DFT results

1. arsenopyrite FeAsS, (010) facet, thickness t = 8.4 Å: r²SCAN (remark: doubtful: it includes the strain energy of another functional's geometry) surface energy 1.30 J/m2
2. zinc-blende HgSe [F-43m], (110) surface, 6.6 Å film: PBEsol (remark: doubtful: it includes the strain energy of another functional's geometry) surface energy 0.22 J/m2
3. CuPt-ordered GaP0.5As0.5, (11-20) facet, thickness t = 5.9 Å: revPBE surface energy 0.58 J/m2
4. cubic BAs, (110) facet, thickness t = 10.2 Å: SevenNet-l3i5 (machine-learned potential) surface energy 1.02 J/m2
5. PbSiGe2 [R3m], (11-20) facet, thickness t = 12.7 Å: PET-OMat-S (machine-learned potential) surface energy 0.51 J/m2
6. delta′-NbN, (10-10) facet, thickness t = 12.8 Å: PBE (remark: doubtful: it includes the strain energy of another functional's geometry) surface energy 2.24 J/m2
7. CaAgAs [P6_3/mmc], (11-20) facet, thickness t = 8.8 Å: PET-MAD-S 1.6 (machine-learned potential) surface energy 0.91 J/m2
8. In2Ga2AlP5 [R3m], (11-20) surface, 6.0 Å film: PBEsol surface energy 0.81 J/m2